DFT results

CoSnH3 [Cmcm, no. 63] by DFT-PBE → formation energy per atom 0.20 eV/atom